First-principles data

Compound & Case & Method & Remark & Result \\
\hline
β-Si$_3$N$_4$(0001) covered with NH$_2$ (6.0 nm⁻²) and NH (6.0 nm⁻²) & band of the antisymmetric N-H stretch of hydrogen-bonded NH2 bonded to Si (one mode per cell) at the reacting site after the step Ru(chd)(CO)3 → Ru(chd)(CO)2* + CO (chd = 1,3-cyclohexadiene), simulation cell of 1.5 nm² & r2SCAN+rVV10 & not checked against measurements; the product may have lower forms & infrared intensity per cell for polarization perpendicular to the surface 32 km/mol \\
alpha-cristobalite SiO$_2$ (101) surface carrying 4.9 × 10¹⁴ single silanols/cm² & band of the Si-O stretch of OH bonded to Si (mixed with the bend of OH bonded to Si; motion of the slab's own bonds; 6 modes per cell) at the reacting site before the step O-H* + Mo(NtBu)2(NMe2)2 → O-Mo(NtBu)2(NMe2)* + HNMe2, simulation cell of 1.6 nm² & rev-vdW-DF2 & not checked against measurements & infrared intensity per cell for polarization perpendicular to the surface 410 km/mol \\
otherwise hydrogen-terminated Si(111) surface & band of the bend of SiH bonded to three Si (4 modes per cell) beside the reacting site before the step SiHCl3(g) → SiHCl2* + Cl* (at two neighbouring top atoms (bare Si and bare Si)), simulation cell of 1.2 nm² & r2SCAN+rVV10 & not checked against measurements & infrared intensity per cell for polarization perpendicular to the surface 0.0 km/mol \\
a-InGaZnO$_4$ (6.9 OH/nm²) & band of the rock of CH2 bonded to C and N (mixed with the rock of CH3 bonded to C; the higher in wavenumber of 2 such; one mode per cell) at the reacting site before the step O-H* + O-SiH2(NEt2)* → (O)2SiH2* + HNEt2 (earlier: SiH2(NEt2)2 binds at O-H and loses NEt2 as HNEt2), simulation cell of 1.2 nm² & r2SCAN+rVV10 & not checked against measurements; one small patch, and a learned potential made the glass & infrared intensity per cell for polarization perpendicular to the surface 2.7 km/mol \\
hydroxylated (001) surface of monoclinic HfO$_2$ with 7.6 bridging OH groups per nm² & band of the Mo-O stretch of O bonded to Mo (one mode per cell) at the reacting site after the step O-H* + O-MoO2Cl* → (O)2MoO2* + HCl (earlier: MoO2Cl2 binds at O-H and loses Cl as HCl), simulation cell of 1.1 nm² & DFT-PBEsol & not checked against measurements; the product may have lower forms; rough, from few k-points & IR intensity per cell summed over both in-plane directions 14 km/mol \\
pristine Ru(0001) slab & band of the rock of CH3 bonded to N (mixed with the antisymmetric N-C stretch of CH3 bonded to N; the 3rd highest in wavenumber of 4 such; one mode per cell) at the reacting site after the step Hf(NMe2)4 → Hf(NMe2)3* + NMe2*, simulation cell of 1.0 nm² & rev-vdW-DF2 & not checked against measurements; the product may have lower forms & infrared intensity per cell for polarization perpendicular to the surface 0.0 km/mol \\